near-interface Si dangling bond (three Si–C back bonds) in model 3 of polar-face 4H-SiC/SiO2 after O addition, distance from interface 1 0.7 Å, within 4H-SiC, (0001) Si-face in contact with SiO2
functional: HSE
remark: one site in one model
integrated spin density in charge state 0: 1 Bohr magnetons
nearest-neighbour distance of the O atom (O–Si), q = 0: 1.646 Å
partial charge of the oxygen atom from intrinsic atomic orbitals, charge state 0: -0.52 e
largest atomic Hirshfeld spin population, on O, charge state 0: 0.79 Bohr magnetons